Compound, Symmetry, Case, Theory, Remark, Result
Ga2O3 (amorphous), -, "Ga atom (neighbours O at 1.80, 1.83, 1.83 and 1.86 Å; nearest metal Ga at 3.00 Å), sample 8, generated by quenching, no defect introduced", HSE06 ΔSCF on r2SCAN geometries, not checked against measurements; a learned potential made the glass, gallium 2p core-level binding energy minus its mean value in the film without defects 0.11 eV
zinc blende gallium(III) arsenide, F-43m, "gallium–magnesium complex (Ga_{As}–Mg_{Ga}), charge +3, atom: Ga with 3 As at 2.40 to 2.49 Å and 1 Mg at 2.77 Å, 2.7 Å from the defect", PBEsol ΔSCF on r2SCAN geometries, "such values missed their lab check, which had only other elements; one k-point can split like atoms by about 0.3 eV; less sure, as charge may have moved towards the hole", Ga 2p binding energy shift with respect to the pristine bulk 0.55 eV
amorphous In-Ga-Zn-O (In:Ga:Zn = 3:2:1), -, "Ga atom (neighbours O at 1.80, 1.82, 1.88 and 1.95 Å; nearest metal In at 2.98 Å; 2.46 Å from the defect) at interstitial H (charge +1; as a hydroxyl; nearest metals Ga at 2.5 Å, In at 2.6 Å, In at 2.7 Å, In at 2.8 Å and In at 2.8 Å)", HSE06 ΔSCF on r2SCAN geometries, "not checked against measurements; a learned potential made the glass; without the cell's charged background, about 0.2 eV higher per unit of positive charge", gallium 2p core-level binding energy minus its mean value in the film without defects 0.35 eV
amorphous In-Ga-O with In:Ga = 1:2, -, "Ga atom (neighbours O at 1.90, 1.98, 1.99, 2.00 and 2.00 Å; nearest metal Ga at 3.22 Å), sample 3, generated by quenching, no defect introduced", LAK ΔSCF on r2SCAN geometries, not checked against measurements; a learned potential made the glass, gallium 2p core-level binding energy minus its mean value in the film without defects 0.33 eV
amorphous Ga-Zn-O with Ga:Zn = 2:1, -, "Ga atom (with a share of the trapped electrons; neighbours O at 1.88, 1.89, 2.17 and 2.28 Å; nearest metal Zn at 2.30 Å; 2.79 Å from the defect) at an O vacancy holding one H (charge -1; as H on metal; the missing O was bonded to 3 Ga; nearest metals Ga at 1.5 Å, Ga at 2.0 Å, Zn at 2.7 Å, Ga at 2.8 Å and Zn at 3.4 Å)", r2SCAN ΔSCF, "not checked against measurements; a learned potential made the glass; metals trap two of the electrons; without the cell's charged background, about 0.2 eV higher per unit of positive charge", gallium 2p core-level binding energy minus its mean value in the film without defects -0.96 eV